{"formula": "RuTa₅", "sg": "P4/mmm", "case": "Pd_Ru center, 1 in 4", "xc": "hybrid DFT (HSE06)", "density of states within about 0.4 eV of the Fermi energy [states/eV per atom]": 0.629}
{"formula": "Pd₉HfMg₂", "sg": "P4/mmm", "case": "Cd_Mg center, 1 in 4", "xc": "optB86b-vdW", "remark": "doubtful: it includes the strain energy of another functional's geometry", "energy of substitution [eV]": 0.91}
{"formula": "K2HSBr", "sg": "P21/m", "case": "rubidium at the potassium position (7-fold site), 1 in every 12 substituted", "xc": "hybrid DFT (HSE06)", "theoretical largest energy gap near the Fermi level [eV]": 4.544, "theoretical energy of the lowest unoccupied state relative to the highest occupied state [eV]": 4.544}
{"formula": "Ti2Pd2InBi", "sg": "I-42d", "case": "(110) surface, 4.4 Å film", "xc": "DFT (r2SCAN)", "remark": "doubtful: the gap is so narrow that the bands may be crossed or inverted", "theoretical band gap Eg [eV]": 0.03}
{"formula": "IrAsTe", "sg": "Pca21", "case": "(010) surface, 18.5 Å film", "xc": "HISS+SOC", "theoretical Eg (direct) [eV]": 1.549}
{"formula": "ZnV₂N (10-10) surface", "sg": "P6₃/mmc", "case": "5.0 Å film", "xc": "BEEF-vdW", "theoretical band gap Eg [eV]": 0.00}
{"formula": "InY₂P", "sg": "R-3m", "xc": "SevenNet-0 (machine-learned potential)", "elastic stiffness coefficient c44 [GPa]": 40.38, "Poisson's ratio (Hill)": 0.325, "longitudinal sound velocity vl (polycrystalline) [km/s]": 4.400, "transverse elastic wave velocity in the polycrystal [km/s]": 2.240, "Debye temperature from elastic wave velocities [K]": 252.0}
{"formula": "NiCo₂Mo (100) surface", "sg": "I-4m2", "case": "3.5 Å film", "xc": "DFT (r2SCAN)", "nearest-neighbor distance averaged over all atoms [Å]": 2.449, "film thickness t from the outermost nuclear positions [Å]": 1.788, "minimum atomic pair distance r_min [Å]": 2.441}